Li2RhIn (space group F-43m) | r2SCAN meta-GGA | pressure coefficient of the highest zone-center phonon frequency: 6.05 cm⁻¹ per GPa | Gruneisen parameter of the highest-frequency Gamma-point phonon: 1.22 | pressure-induced shift rate of the highest-frequency Raman peak: 6.05 cm⁻¹ per GPa | lowest Grüneisen coefficient of Brillouin-zone-centre vibrations with frequencies exceeding 50 cm⁻¹: 1.22 | hydrostatic bulk modulus: 78 GPa
SrIn3Ge (space group I4mm) | r2SCAN meta-GGA | pressure coefficient of the highest zone-center phonon frequency: 7.80 cm⁻¹ per GPa | Gruneisen parameter of the highest-frequency Gamma-point phonon: 1.77 | pressure-induced shift rate of the highest-frequency Raman peak: 7.80 cm⁻¹ per GPa | lowest Grüneisen coefficient of Brillouin-zone-centre vibrations with frequencies exceeding 50 cm⁻¹: 1.34 | hydrostatic bulk modulus: 45 GPa